Computed values

| Crystal | Symmetry | Case | Theory | Remark | Result |
|---|---|---|---|---|---|
| W | Im-3m | step along [1-11] on the (110) surface, unreconstructed, one layer high | r²SCAN+rVV10 on rescaled PBEsol geometries | not checked against measurements; not resolved from the numerical error | inverse-square step repulsion constant A (A/w² contribution to the step energy per length at separation w) 47 meV Å |
| surface decomposition of CH₃CH* to CH₃C* + H* on the Al termination of RuAl(100) | - | - | r²SCAN+rVV10//rev-vdW-DF2 | the same calculation in rev-vdW-DF2 missed its lab check | ETS − EIS, with the adsorbed reactant as initial state 1.39 eV |